First-principles data

MoIr5 (Cmmm) | DFT-r2SCAN | ε″ (interband, 3 eV): 27 | ε″ (interband, 5 eV): 9.3
Hf3ZrRh2 (P4mm) | DFT-r2SCAN | ε″ (interband, 3 eV): 16 | ε″ (interband, 5 eV): 9.1
ZnIn (P63/mmc) | DFT-r2SCAN | ε″ (interband, 0.5 eV): 48 | ε″ (interband, 0.75 eV): 62 | ε″ (interband, 1 eV): 67 | ε″ (interband, 1.25 eV): 61 | ε″ (interband, 1.5 eV): 51 | ε″ (interband, 2 eV): 20
CuS2F (C2221) | r2SCAN+rVV10 | ε″ (interband, 0.5 eV): 7.1 | ε″ (interband, 0.75 eV): 12 | ε″ (interband, 1 eV): 17 | ε″ (interband, 1.25 eV): 22 | ε″ (interband, 1.5 eV): 23 | ε″ (interband, 2 eV): 15
AgRhZr4 (P4/mmm) | DFT-r2SCAN | ε″ (interband, 3 eV): 14 | ε″ (interband, 5 eV): 8.7
Cu5As (Cmmm) | DFT-r2SCAN | ε″ (interband, 0.5 eV): 60 | ε″ (interband, 0.75 eV): 33 | ε″ (interband, 1 eV): 24 | ε″ (interband, 1.25 eV): 19 | ε″ (interband, 1.5 eV): 15 | ε″ (interband, 2 eV): 13
Ga4LaSr (Immm) | DFT-r2SCAN | ε″ (interband, 3 eV): 13 | ε″ (interband, 5 eV): 7.7
MgAgZn2 (Pmmn) | DFT-r2SCAN | ε″ (interband, 0.5 eV): 70 | ε″ (interband, 0.75 eV): 36 | ε″ (interband, 1 eV): 25 | ε″ (interband, 1.25 eV): 20 | ε″ (interband, 1.5 eV): 21 | ε″ (interband, 2 eV): 34
RuVGe (P-3m1) | DFT-r2SCAN | ε″ (interband, 3 eV): 22 | ε″ (interband, 5 eV): 10
In3Co2La7 (Cmmm) | DFT-r2SCAN | ε″ (interband, 0.5 eV): 66 | ε″ (interband, 0.75 eV): 51 | ε″ (interband, 1 eV): 49 | ε″ (interband, 1.25 eV): 34 | ε″ (interband, 1.5 eV): 25 | ε″ (interband, 2 eV): 18
CuPtPa (P63/mmc) | DFT-r2SCAN | ε″ (interband, 0.5 eV): 29 | ε″ (interband, 0.75 eV): 34 | ε″ (interband, 1 eV): 39 | ε″ (interband, 1.25 eV): 38 | ε″ (interband, 1.5 eV): 28 | ε″ (interband, 2 eV): 19
Mo2Ti (Fmmm) | DFT-r2SCAN | ε″ (interband, 0.5 eV): 58 | ε″ (interband, 0.75 eV): 44 | ε″ (interband, 1 eV): 37 | ε″ (interband, 1.25 eV): 31 | ε″ (interband, 1.5 eV): 33 | ε″ (interband, 2 eV): 27
RhNi6Mo2 (C2/m) | DFT-r2SCAN | ε″ (interband, 0.5 eV): 79 | ε″ (interband, 0.75 eV): 68 | ε″ (interband, 1 eV): 52 | ε″ (interband, 1.25 eV): 53 | ε″ (interband, 1.5 eV): 58 | ε″ (interband, 2 eV): 53
GaCu (C2/m) | DFT-r2SCAN | ε″ (interband, 3 eV): 12 | ε″ (interband, 5 eV): 7.1
AlCuCaBa (R3m) | r2SCAN+rVV10 | ε″ (interband, 0.5 eV): 60 | ε″ (interband, 0.75 eV): 43 | ε″ (interband, 1 eV): 31 | ε″ (interband, 1.25 eV): 25 | ε″ (interband, 1.5 eV): 20 | ε″ (interband, 2 eV): 8.3
Cu3BaAs2 (C2/m) | DFT-r2SCAN | ε″ (interband, 3 eV): 11 | ε″ (interband, 5 eV): 7.9